Simulation summary

According to r2SCAN ΔSCF on r2SCAN+rVV10 geometries, a surface Cu atom (bonded to 8 Cu, and to Cl and Hf of the adsorbate; 0.1 Å above the adsorbate-free surface's top heavy atom; one of 4 alike) beside intact adsorbed HfCl4 on clean Cu(100) (θ = 0.99 nm⁻²) (remark: its lab check passed, but had no case like this) has a core-level Cu 2p3/2 binding energy (from the Fermi level, calibrated to one measured line) of 932.51 eV, a core-level Cu 2p3/2 binding-energy shift (relative to the substrate's own line) of -0.30 eV, an initial-state part of the Cu 2p3/2 shift (relative to the substrate's own line) of -0.47 eV and a final-state (screening) part of the Cu 2p3/2 shift (relative to the substrate's own line) of 0.17 eV.